Computed values

Compound & Symmetry & System & Method & Remark & Result \\
\hline
TiSi2 & Cmcm, #63 & dissolved Al, chemical potentials bounded by the elemental phases or spontaneous vacancy formation, competing compounds not considered & RPBE on r²SCAN geometries & the same calculation in r2SCAN missed its lab check & equilibrium activation energy Q for diffusion via Si vacancies in the Ti-rich limit, measured from its lowest-energy site 0.76 eV; activation energy for Si-vacancy-mediated diffusion at equilibrium under Si-rich conditions, referenced to the most stable site 1.45 eV \\
Si(100)-(2×1), with one H on each dimer atom, then modified (added HCl: 5.1 per nm²) & - & recoil ejection of SiH3 from the surface, kick along the outward normal to the group SiH3 as a whole, which has 1 Si-Si bond to the surface and whose Si lies 2.39 Å below the highest atom, 1.18 nm² cell at 0 K, one trajectory after a recoil of 4.047 eV & r²SCAN molecular dynamics & - & restoring force on the SiH3 group at t = 195.81 fs -0.05 eV/Å; restoring force on the SiH3 group at t = 241.3 fs -0.09 eV/Å; restoring force on the SiH3 group at t = 280.9 fs -0.01 eV/Å \\
amorphous In2O3 & - & O atom (bonded to 4 In; 3.52 Å from the defect) at an O vacancy holding one H (charge +1; as H on metal; the missing O was bonded to 4 In; nearest metals In at 2.0 Å, In at 2.4 Å, In at 2.5 Å, In at 2.6 Å and In at 3.4 Å) & r²SCAN & not checked against measurements; a learned potential made the glass; without the cell's charged background, about 0.2 eV higher per unit of positive charge; with the core hole its sign may differ & initial-state O 1s core-level binding energy shift relative to the O average in the defect-free film 0.07 eV; initial-state ΔBE(O 1s) vs. the same atom without the defect -0.11 eV \\
AlH(CH3)2* on Al/Sc-terminated Al3Sc(111) precovered with 4.3 N(CH3)2/nm² & - & in-plane cell area 1.16 nm² & rev-vdW-DF2 & - & nearest surface Sc distance from adsorbate H 2.03 Å; length of the Al–C bond in the adsorbed state 1.99 Å; length of the Al–H bond in the adsorbed state 1.68 Å \\
ZrSiO4 & I41/amd & P on O's site & DD-RSH-CAM & this method missed its lab check & E(5+/3+) - E_VBM 3.77 eV; E_CBM - E(5+/3+) 4.23 eV; E(3+/+) - E_VBM 3.88 eV; E_CBM - E(3+/+) 4.12 eV; E(+/0) - E_VBM 4.48 eV; E_CBM - E(+/0) 3.52 eV \\
gas-phase dissociative ionization e⁻ + Si(iBu)F3 → Si(iBu)F2⁺ + F + 2 e⁻ & - & - & CCSD(T)//ωB97X-D3(BJ) & not checked against measurements & 0 K thermochemical limit for the reaction 14.17 eV \\
wurtzite ZnO(10-10) bearing 11.9 F per nm² after fluorination & - & Al atom (in AlCl2; bonded to 2 Cl, and to F and O of the surface) of reacted AlCl3 (split into AlCl2 (on F and O) and Cl (on Zn)), coverage 0.75 × 10¹⁴ cm⁻² & PBEsol ΔSCF on r²SCAN+rVV10 geometries & its lab check passed, but had no case like this; the surface is metastable, as it has a lower form; its calibration, in a metal, may not carry over; other products may be lower & Al 2p3/2 BE (vs. E_vac of the adsorbate-free surface, one-point calibration to experiment) 80.90 eV \\
the aqueous cleavage of the Sn-O bond of Sn(OH)3-OSn(OH)3 (a cluster model of SnO2) by acid hydrolysis with H3O⁺ & - & 3 further explicit waters, etchant at 1 mol/L, hydrolysis & ωB97M-V/SMD//B3LYP-D4 & this method missed its lab check; includes the metal's uptake of water; the metal may hold too few waters; forms with a further bridge, which can be much lower, were left out & ΔG of the reactant complex vs. separated reactants (25 °C) -92.4 kJ/mol; relative Gibbs free energy of the Sn–O cleavage TS at 25 °C (separated reactants = 0) -43.6 kJ/mol \\
a-InZnO (In:Zn = 2:1) & - & O atom (bonded to 4 In at 2.11 to 2.33 Å), quenched, defect-free, sample ID 3 & HSE06 on r²SCAN geometries & such values missed their lab check; a learned potential made the glass; the sign means little, as η is near 1 & nuclear quadrupole coupling constant C_Q of ¹⁷O 2.39 MHz \\
N2H4* → NH2NH* + H* on Mo(110) precovered with 6.2 I/nm² & - & in-plane cell area 1.12 nm² & r²SCAN+rVV10//rev-vdW-DF2 & not checked against measurements & ΔE_rxn (species adsorbed separately) -1.05 eV \\
α-cristobalite SiO2(101) with 4.9 single silanols per nm² & - & band of the Mo-Cl stretch of Cl bonded to Mo (mixed with the skeletal bend at Mo bonded to three Cl and two O; one mode per cell) at the reacting site before the step O-MoOCl3* + H2S → O-MoOCl2(SH)* + HCl (earlier: MoOCl4 binds at O-H and loses Cl as HCl), 1.6 nm² cell & r²SCAN+rVV10 & - & mean length of the bonds involved in the stretch 2.322 Å; Cartesian harmonic force constant k coupling the two atoms along their bond 9.1 eV/Å² \\
vacuum-separated HfO2 (001) slab containing 6 cation planes and constructed from the tetragonal structure (space group P42/nmc) & - & Miller indices referred to a 3.6 × 3.6 × 5.2 Å cell, 4 H2O adsorbed per 25 Å² surface cell on each side & PBEsol on r²SCAN+rVV10 geometries & not checked against measurements; it may have no barrier to the lower form; only metastable & formation energy relative to monoclinic P21/c bulk and gas-phase H2O at 0 K -127.9 meV per cation \\
CH3N(CH3)NH(a) → CH3N(CH2)NH(a) + H(a) on the Pt(111) facet & - & - & optB88-vdW//rev-vdW-DF2 & not checked against measurements & ΔE_rxn (species adsorbed separately) 0.12 eV \\
precursor complex in the gas-phase ligand metathesis of Zr(C2H5)F3 with Zn(C2H5)2 giving Zr(C2H5)2F2 and Zn(C2H5)F & - & singlet state & ωB97X-D3(BJ) & - & length of the Zr–F bond that is cleaved in the reaction 1.93 Å; Zr–F Mayer BO (bond cleaved in the reaction) 0.86; length of the Zn–C bond that is cleaved in the reaction 1.98 Å; Zn–C Mayer BO (bond cleaved in the reaction) 0.88; r_Zr–C (bond formed during the reaction) 2.87 Å; Zr-C Mayer bond order (bond formed by the reaction) 0.14 \\
monolayer PtSSe on monolayer PtS2, Se-Pt-S from the bottom, in AbC AbC stacking & - & registry given bottom first, anions in caps, strained to a shared lattice constant a & rev-vdW-DF2 with spin-orbit coupling & not checked against measurements & valence-band maximum (VBM) energy referenced to the upper vacuum level, at a fraction 0.23 of the path from Γ to K -6.134 eV; proportion of the valence-band-edge state localised in layer 1 from the bottom 33 %; proportion of the valence-band-edge state localised in layer 2 from the bottom 67 %; conduction band edge position Ec relative to the upper vacuum level, at 0.50 of the way from the zone center to M -5.401 eV; contribution of layer 1 from the bottom to the conduction band minimum 69 %; contribution of layer 2 from the bottom to the conduction band minimum 31 % \\
IrO2 & P42/mnm, #136 & diffusion of interstitial carbon, at rest C takes a site of O and pushes that atom out, at the highest saddle for diffusion along [001], C next to 2 O & r²SCAN & - & d_min(C-O) 1.32 Å; distance between the C atom and the closest Ir site of the perfect lattice 1.41 Å; jump length of C 0.84 Å \\